Simulation summary

indium zinc oxide (amorphous, 5 In per 1 Zn), O atom (bonded to 2 In and 2 Zn; 2.67 Å from the defect) at an O vacancy (charge 0; the missing O was bonded to 3 In and 1 Zn; nearest metals In at 2.1 Å, Zn at 2.1 Å, In at 2.1 Å, In at 2.4 Å and In at 3.8 Å) by LAK on r²SCAN geometries (remark: such values missed their lab check; a learned potential made the glass; it may ionize in a larger cell) => quadrupole coupling C_Q of ¹⁷O -2.29 MHz
amorphous InGaZnO₄ with a low mass density of 5.53 g cm⁻³, O atom (bonded to 1 In, 1 Ga and 1 Zn; 2.99 Å from the defect) at an O vacancy with one H 2.7 Å away (charge -1; as H on metal; the missing O was bonded to 1 Ga and 2 Zn; the metals nearest to the vacant site are Ga at 1.4 Å, Zn at 1.8 Å, Ga at 2.9 Å, Zn at 3.4 Å and Ga at 3.7 Å) by HSE06 on r²SCAN geometries (remark: such values missed their lab check; a learned potential made the glass; metals trap two of the electrons, and in HSE06 such forms are almost never as stable as charge +1) => quadrupole coupling C_Q of ¹⁷O 4.77 MHz
amorphous 10:1:1 indium-gallium-zinc oxide, O atom (bonded to 3 In and 1 Ga; 2.51 Å from the defect) at an O vacancy with one H 2.5 Å away (charge -1; as H on metal; the missing O was bonded to 2 In and 1 Ga; the metals nearest to the vacant site are In at 1.4 Å, Ga at 1.6 Å, In at 2.2 Å, In at 3.2 Å and In at 3.5 Å) by r2SCAN (remark: such values missed their lab check; a learned potential made the glass; metals trap two of the electrons, and in HSE06 such forms are almost never as stable as charge +1; the sign means little, as η is near 1) => quadrupole coupling C_Q of ¹⁷O -2.66 MHz, field-gradient asymmetry η 0.90
amorphous 5:1:6 indium-gallium-zinc oxide, O atom (of a hydroxyl; neighbours In at 2.23 Å (which has 6 O), In at 2.30 Å (6 O), In at 2.48 Å (6 O); H at 0.974 Å; 0.97 Å from the defect) at interstitial H (charge +1; as a hydroxyl; nearest metals In at 2.6 Å, Zn at 2.7 Å, In at 2.8 Å, In at 2.8 Å and Ga at 2.9 Å) by r2SCAN (remark: such values missed their lab check; a learned potential made the glass) => quadrupole coupling C_Q of ¹⁷O -5.70 MHz, field-gradient asymmetry η 0.39
amorphous In-Ga-Zn oxide (In:Ga:Zn = 4:1:1), O atom (bonded to 3 In; 3.47 Å from the defect) at interstitial H (charge +1; as a hydroxyl; nearest metals Zn at 2.5 Å, In at 2.6 Å, In at 2.6 Å, In at 3.3 Å and Zn at 3.4 Å) by HSE06 on r²SCAN geometries (remark: such values missed their lab check; a learned potential made the glass) => quadrupole coupling C_Q of ¹⁷O 5.62 MHz
gallium zinc oxide (amorphous, 5 Ga per 1 Zn), O atom (bonded to 3 Ga; 2.81 Å from the defect) at an O vacancy holding one H (charge +1; as H on metal; the missing O was bonded to 3 Ga; nearest metals Ga at 1.6 Å, Ga at 1.9 Å, Ga at 2.3 Å, Ga at 3.2 Å and Ga at 3.6 Å) by HSE06 on r²SCAN geometries (remark: such values missed their lab check; a learned potential made the glass; includes a lasting rearrangement of the glass) => quadrupole coupling C_Q of ¹⁷O 6.00 MHz
gallium zinc oxide (amorphous, 2 Ga per 1 Zn), O atom (bonded to 1 Ga and 2 Zn; 3.52 Å from the defect) at an O vacancy with one H 2.2 Å away (charge -1; as H on metal; the missing O was bonded to 2 Ga and 1 Zn; the metals nearest to the vacant site are Ga at 1.2 Å, Zn at 1.9 Å, Ga at 2.4 Å, Ga at 2.7 Å and Zn at 3.1 Å) by LAK on r²SCAN geometries (remark: such values missed their lab check; a learned potential made the glass; metals trap two of the electrons; the sign means little, as η is near 1) => quadrupole coupling C_Q of ¹⁷O -3.46 MHz
amorphous Ga-Zn oxide (Ga:Zn = 1:2), O atom (bonded to 3 Ga; 2.60 Å from the defect) at an O vacancy (charge 0; the missing O was bonded to 1 Ga and 2 Zn; nearest metals Ga at 1.5 Å, Zn at 1.5 Å, Zn at 2.1 Å, Ga at 3.2 Å and Zn at 3.4 Å) by HSE06 on r²SCAN geometries (remark: such values missed their lab check; a learned potential made the glass) => quadrupole coupling C_Q of ¹⁷O 5.96 MHz
gallium zinc oxide (amorphous, 1 Ga per 1 Zn), O atom (bonded to 1 Ga and 2 Zn; 3.12 Å from the defect) at interstitial H (charge +1; as a hydroxyl; nearest metals Zn at 2.4 Å, Zn at 2.4 Å, Zn at 2.4 Å, Zn at 2.7 Å and Ga at 2.7 Å) by HSE06 on r²SCAN geometries (remark: such values missed their lab check; a learned potential made the glass) => quadrupole coupling C_Q of ¹⁷O 4.91 MHz
indium gallium oxide (amorphous, 1 In per 2 Ga), O atom (bonded to 1 In and 2 Ga; 1.65 Å from the defect) at interstitial H (charge +1; as a hydroxyl; nearest metals Ga at 2.3 Å, Ga at 2.5 Å, Ga at 2.6 Å, In at 2.8 Å and In at 2.9 Å) by r2SCAN (remark: such values missed their lab check; a learned potential made the glass; the sign means little, as η is near 1) => quadrupole coupling C_Q of ¹⁷O 3.44 MHz, field-gradient asymmetry η 0.93
amorphous In-Zn oxide (In:Zn = 1:2), O atom (bonded to 1 In and 3 Zn at 1.91 to 2.12 Å) (the higher in coupling of 2 such), defect-free, quenched sample 7 by r2SCAN (remark: such values missed their lab check; a learned potential made the glass) => quadrupole coupling C_Q of ¹⁷O 2.97 MHz, field-gradient asymmetry η 0.19
amorphous 1:1:4 indium-gallium-zinc oxide, O atom (bonded to 1 In, 1 Ga and 1 Zn at 1.80 to 2.09 Å), defect-free, quenched sample 5 by HSE06 on r²SCAN geometries (remark: such values missed their lab check; a learned potential made the glass) => quadrupole coupling C_Q of ¹⁷O 3.74 MHz
amorphous In-Ga oxide (In:Ga = 2:1), O atom (bonded to 3 In and 1 Ga; 3.21 Å from the defect) at interstitial H (charge +1; as a hydroxyl; nearest metals Ga at 2.4 Å, In at 2.6 Å, Ga at 2.7 Å, In at 2.7 Å and Ga at 2.8 Å) by LAK on r²SCAN geometries (remark: such values missed their lab check; a learned potential made the glass; the sign means little, as η is near 1) => quadrupole coupling C_Q of ¹⁷O -1.62 MHz
indium zinc oxide (amorphous, 2 In per 1 Zn), O atom (bonded to 3 In and 1 Zn; 3.48 Å from the defect) at an O vacancy holding one H (charge +1; as H on metal; the missing O was bonded to 3 In; nearest metals In at 2.0 Å, In at 2.3 Å, In at 3.4 Å, In at 3.6 Å and In at 3.8 Å) by HSE06 on r²SCAN geometries (remark: such values missed their lab check; a learned potential made the glass) => quadrupole coupling C_Q of ¹⁷O 2.35 MHz
amorphous In-Ga-Zn oxide (In:Ga:Zn = 5:1:3), O atom (bonded to 4 In; 3.16 Å from the defect) at interstitial H (charge -1; as H on metal; nearest metals In at 1.8 Å, In at 2.0 Å, Zn at 2.5 Å, Zn at 2.7 Å and In at 2.9 Å) by r2SCAN (remark: such values missed their lab check; a learned potential made the glass; usually not the lowest form at this charge) => quadrupole coupling C_Q of ¹⁷O -1.41 MHz, field-gradient asymmetry η 0.56
indium zinc oxide (amorphous, 1 In per 3 Zn), O atom (bonded to 1 In and 3 Zn; 2.96 Å from the defect) at an O vacancy holding one H (charge +1; as H on metal; the missing O was bonded to 4 Zn; nearest metals Zn at 1.9 Å, Zn at 2.0 Å, Zn at 2.1 Å, Zn at 2.7 Å and Zn at 3.4 Å) by LAK on r²SCAN geometries (remark: such values missed their lab check; a learned potential made the glass) => quadrupole coupling C_Q of ¹⁷O -1.87 MHz
amorphous 3:1:1 indium-gallium-zinc oxide, O atom (bonded to 2 In, 1 Ga and 1 Zn; 3.19 Å from the defect) at interstitial H (charge -1; as H on metal; nearest metals In at 1.8 Å, In at 2.0 Å, Ga at 3.2 Å, Zn at 3.3 Å and Ga at 3.5 Å) by LAK on r²SCAN geometries (remark: such values missed their lab check; a learned potential made the glass; usually not the lowest form at this charge) => quadrupole coupling C_Q of ¹⁷O -2.36 MHz
indium gallium oxide (amorphous, 3 In per 1 Ga), O atom (bonded to 3 In and 1 Ga at 1.87 to 2.36 Å), defect-free, quenched sample 8 by r2SCAN (remark: such values missed their lab check; a learned potential made the glass; the sign means little, as η is near 1) => quadrupole coupling C_Q of ¹⁷O 1.91 MHz, field-gradient asymmetry η 0.91
amorphous In-Ga-Zn oxide (In:Ga:Zn = 3:1:2), O atom (bonded to 1 In, 1 Ga and 2 Zn; 3.04 Å from the defect) at interstitial H (charge -1; as H on metal; nearest metals Zn at 1.7 Å, In at 1.8 Å, In at 2.8 Å, In at 2.8 Å and Ga at 3.4 Å) by r2SCAN (remark: such values missed their lab check; a learned potential made the glass; usually not the lowest form at this charge) => quadrupole coupling C_Q of ¹⁷O -2.08 MHz, field-gradient asymmetry η 0.85
amorphous form of Ga₂O₃, O atom (bonded to 4 Ga; 3.88 Å from the defect) at interstitial H (charge -1; as a hydroxyl; nearest metals Ga at 2.4 Å, Ga at 2.6 Å, Ga at 2.8 Å, Ga at 2.8 Å and Ga at 2.9 Å) by r2SCAN (remark: such values missed their lab check; a learned potential made the glass; metals trap two of the electrons) => quadrupole coupling C_Q of ¹⁷O 3.02 MHz, field-gradient asymmetry η 0.50
amorphous 1:4:1 indium-gallium-zinc oxide, O atom (bonded to 3 Ga; 3.34 Å from the defect) at interstitial H (charge -1; as H on metal; nearest metals Ga at 1.7 Å, Zn at 1.9 Å, Ga at 2.5 Å, Ga at 2.6 Å and Ga at 3.2 Å) by r2SCAN (remark: such values missed their lab check; a learned potential made the glass; usually not the lowest form at this charge) => quadrupole coupling C_Q of ¹⁷O 6.60 MHz, field-gradient asymmetry η 0.27
indium zinc oxide (amorphous, 1 In per 5 Zn), O atom (neighbours Zn at 1.94 Å (which has 3 O), Zn at 1.98 Å (4 O), Zn at 2.05 Å (4 O), Zn at 2.25 Å (3 O); 2.91 Å from the defect) at an O vacancy (charge 0; the missing O was bonded to 1 In and 3 Zn; nearest metals Zn at 1.5 Å, Zn at 2.0 Å, Zn at 2.4 Å, In at 2.5 Å and Zn at 3.1 Å) by LAK on r²SCAN geometries (remark: such values missed their lab check; a learned potential made the glass) => quadrupole coupling C_Q of ¹⁷O -2.55 MHz, field-gradient asymmetry η 0.55
amorphous 1:2:1 indium-gallium-zinc oxide, O atom (bonded to 1 In and 2 Ga; 3.61 Å from the defect) at an O vacancy holding two H (charge +2; as one H on metal and a hydroxyl; the missing O was bonded to 1 In, 1 Ga and 1 Zn; nearest metals Zn at 1.9 Å, Ga at 2.1 Å, In at 2.9 Å, Ga at 3.3 Å and Ga at 3.3 Å) by r2SCAN (remark: such values missed their lab check; a learned potential made the glass) => quadrupole coupling C_Q of ¹⁷O -3.73 MHz, field-gradient asymmetry η 0.88
amorphous 2:3:1 indium-gallium-zinc oxide, O atom (bonded to 3 In at 2.08 to 2.14 Å), defect-free, quenched sample 7 by r2SCAN (remark: such values missed their lab check; a learned potential made the glass) => quadrupole coupling C_Q of ¹⁷O 4.37 MHz, field-gradient asymmetry η 0.24